r2SCAN, against HSE06's band edges gives interstitial phosphorus (P_i) in ordered Sn0.5Ge0.25Si0.25 [I-42d] a donor level below the CBM of 0.17 eV, an acceptor level position above Ev of 0.43 eV and a distance of the deepest charge transition level from the closer band edge of 0.17 eV.
a hydrogen-like model (on r2SCAN's band mass) gives interstitial cobalt (Co_i) in BaTiO3 (barium metatitanate) [Amm2] (remark: a hydrogen-like estimate) a donor level below the CBM of 0.00 eV.
r2SCAN, against HSE06's band edges predicts that potassium on the cadmium site (K_Cd) in ZnCdSi2P4 [I-4] has a donor level below the CBM of 1.21 eV, an acceptor level position above Ev of 0.92 eV and a distance of the deepest charge transition level from the closer band edge of 0.92 eV.
r2SCAN, against HSE06's band edges predicts that tin on the molybdenum site (Sn_Mo) in MoBi2O6 [Pca21] has a donor level below the CBM of 2.49 eV, an acceptor level position above Ev of 0.73 eV and a distance of the deepest charge transition level from the closer band edge of 0.76 eV.
r2SCAN+rVV10, against HSE06's band edges predicts that interstitial silver (Ag_i) in ordered MgTe0.5Se0.5 [R3m] has a donor level below the CBM of 0.19 eV, an acceptor level position above Ev of 2.56 eV and a distance of the deepest charge transition level from the closer band edge of 0.19 eV.
a hydrogen-like model (on r2SCAN's band mass) predicts that antimony on the tin site (Sb_Sn) in Sn3In4O12 [P-1] (remark: a hydrogen-like estimate) has a donor level below the CBM of 0.01 eV and a distance of the deepest charge transition level from the closer band edge of 0.01 eV.
r2SCAN, against HSE06's band edges predicts that thallium on the magnesium site (Tl_Mg) in NaCl-type magnesium selenide has a donor level below the CBM of 1.51 eV, an acceptor level position above Ev of 1.33 eV and a distance of the deepest charge transition level from the closer band edge of 1.33 eV.
r2SCAN, against HSE06's band edges gives iron on the silicon site (Fe_Si) in orthorhombic barium metasilicate a donor level below the CBM of 5.01 eV, an acceptor level position above Ev of 2.65 eV and a distance of the deepest charge transition level from the closer band edge of 2.65 eV.
a hydrogen-like model (on r2SCAN's band mass) predicts that interstitial Li in PtS [P42/m] (remark: a hydrogen-like estimate) has a donor level below the CBM of 0.04 eV and a distance of the deepest charge transition level from the closer band edge of 0.04 eV.
r2SCAN, against HSE06's band edges gives interstitial fluorine (F_i) in Sc6Ba5O14 [Cmc21] a donor level below the CBM of 3.74 eV, an acceptor level position above Ev of 1.32 eV and a distance of the deepest charge transition level from the closer band edge of 1.32 eV.
r2SCAN+rVV10, against HSE06's band edges predicts that interstitial Fe in NaLi2LaBi2 [P-3m1] has a donor level below the CBM of 0.07 eV and a distance of the deepest charge transition level from the closer band edge of 0.07 eV.
r2SCAN, against HSE06's band edges predicts that titanium on the arsenic site (Ti_As) in MgAs2 [I4122] has a donor level below the CBM of 0.76 eV, an acceptor level position above Ev of 1.45 eV and a distance of the deepest charge transition level from the closer band edge of 0.73 eV.
r2SCAN+rVV10, against HSE06's band edges gives interstitial carbon (C_i) in beta-stannous sulfide [Cmcm] a donor level below the CBM of 0.53 eV, an acceptor level position above Ev of 0.19 eV and a distance of the deepest charge transition level from the closer band edge of 0.19 eV.
a hydrogen-like model (on r2SCAN's band mass) predicts that In on Hg's site in HgZn3O4 [Pmn21] (remark: a hydrogen-like estimate) has a donor level below the CBM of 0.01 eV and a distance of the deepest charge transition level from the closer band edge of 0.01 eV.
r2SCAN, against HSE06's band edges predicts that rhodium on the zirconium site (Rh_Zr) in ordered Hf0.5Zr0.5O2 [P21/c] has a donor level below the CBM of 4.11 eV, an acceptor level position above Ev of 1.86 eV and a distance of the deepest charge transition level from the closer band edge of 1.86 eV.
r2SCAN, against HSE06's band edges gives interstitial P in Sr2Hf3O8 [C2/m] a donor level below the CBM of 2.30 eV, an acceptor level position above Ev of 3.65 eV and a distance of the deepest charge transition level from the closer band edge of 2.82 eV.
r2SCAN, against HSE06's band edges gives interstitial fluorine (F_i) in ordered Sc0.25Al0.75N [Cm] a donor level below the CBM of 3.58 eV, an acceptor level position above Ev of 1.59 eV and a distance of the deepest charge transition level from the closer band edge of 1.59 eV.
r2SCAN, against HSE06's band edges gives silicon on the vanadium site (Si_V) in α-zinc pyrovanadate a donor level below the CBM of 3.47 eV.
r2SCAN, against HSE06's band edges predicts that magnesium on the germanium site (Mg_Ge) in In4GeS4 [Pa-3] has a donor level below the CBM of 1.28 eV, an acceptor level position above Ev of 0.73 eV and a distance of the deepest charge transition level from the closer band edge of 0.73 eV.
r2SCAN, against HSE06's band edges gives chromium on the aluminum site (Cr_Al) in Al7YN8 [Cm] a donor level below the CBM of 2.16 eV, an acceptor level position above Ev of 3.30 eV, a distance of the deepest charge transition level from the closer band edge of 2.16 eV, a defect luminescence band maximum of 1.61 eV and a defect capture barrier Eb (classical) of 0.86 eV.
a hydrogen-like model (on r2SCAN's band mass) predicts that interstitial Na in Ca5Ga6O14 [Cmc21] (remark: a hydrogen-like estimate) has a donor level below the CBM of 0.05 eV and a distance of the deepest charge transition level from the closer band edge of 0.05 eV.
r2SCAN, against HSE06's band edges gives titanium on the niobium site (Ti_Nb) in MoNb2O8 [P1] a donor level below the CBM of 2.11 eV, an acceptor level position above Ev of 1.19 eV, a distance of the deepest charge transition level from the closer band edge of 1.19 eV, a defect luminescence band maximum of 1.32 eV and a defect capture barrier Eb (classical) of 0.40 eV.
r2SCAN, against HSE06's band edges predicts that palladium on the aluminum site (Pd_Al) in ordered In0.25Al0.75N [Cm] has a donor level below the CBM of 2.58 eV, an acceptor level position above Ev of 1.86 eV and a distance of the deepest charge transition level from the closer band edge of 1.65 eV.
r2SCAN, against HSE06's band edges predicts that cobalt on the silicon site (Co_Si) in CaSiP2 [P41212] has a donor level below the CBM of 1.19 eV, an acceptor level position above Ev of 0.90 eV and a distance of the deepest charge transition level from the closer band edge of 0.82 eV.
r2SCAN, against HSE06's band edges predicts that cobalt on the titanium site (Co_Ti) in V2TiO7 [Pa-3] has a donor level below the CBM of 2.44 eV, an acceptor level position above Ev of 1.32 eV, a distance of the deepest charge transition level from the closer band edge of 1.32 eV, a defect luminescence band maximum of 1.67 eV and a defect capture barrier Eb (classical) of 1.59 eV.
r2SCAN+rVV10, against HSE06's band edges predicts that interstitial phosphorus (P_i) in SnMgCu2Te4 [I-42m] has a donor level below the CBM of 0.44 eV, an acceptor level position above Ev of 0.50 eV and a distance of the deepest charge transition level from the closer band edge of 0.44 eV.
r2SCAN, against HSE06's band edges predicts that chromium on the gallium site (Cr_Ga) in GaCdCuS3 [Cm] has a donor level below the CBM of 1.11 eV, an acceptor level position above Ev of 1.20 eV, a distance of the deepest charge transition level from the closer band edge of 0.31 eV, a defect luminescence band maximum of 0.94 eV and a defect capture barrier Eb (classical) of 1.31 eV.
r2SCAN, against HSE06's band edges gives platinum on the silver site (Pt_Ag) in Ag3SbS4 [Pmn21] a donor level below the CBM of 0.61 eV, a distance of the deepest charge transition level from the closer band edge of 0.58 eV, a defect luminescence band maximum of 0.45 eV and a defect capture barrier Eb (classical) of 0.32 eV.
r2SCAN+rVV10, against HSE06's band edges gives interstitial chlorine (Cl_i) in Sn2ZnMgAs4 [I-4] a donor level below the CBM of 0.34 eV, an acceptor level position above Ev of 0.76 eV and a distance of the deepest charge transition level from the closer band edge of 0.34 eV.
r2SCAN, against HSE06's band edges gives the magnesium self-interstitial (Mg_i) in MgMo2O7 (magnesium dimolybdate) [P21/c] a donor level below the CBM of 0.80 eV and a distance of the deepest charge transition level from the closer band edge of 1.72 eV.
r2SCAN+rVV10, against HSE06's band edges gives interstitial Zn in β-InSe [P63/mmc] a donor level below the CBM of 0.28 eV and a distance of the deepest charge transition level from the closer band edge of 0.50 eV.
r2SCAN, against HSE06's band edges predicts that Ru on Zr's site in monoclinic ZrO2 [P21/c] has a donor level below the CBM of 2.68 eV.